Simulation summary

Ti2Ag2InGa (space group P-6m2) by DFT-PBEsol => density of states within about 0.2 eV of the Fermi level 0.910 states/eV per atom, shear modulus (Hill average) 53.22 GPa, Young's modulus (Hill average) 138.8 GPa, elastic constant C11 211.5 GPa, elastic constant C12 106.1 GPa, elastic constant C13 62.73 GPa
intermetallic TiIr2In (space group #123) by PET-OMat-S (machine-learned potential) => volume 16 Å³/atom
ordered Mg0.5Hg0.5SiSb2 (space group #82) by DFT-HSE06 (remark: doubtful: it includes the strain energy of another functional's geometry) => energy of formation 0.0 eV/atom
PS2 (space group #5) by r2SCAN+D3(BJ) => volume 23 Å³/atom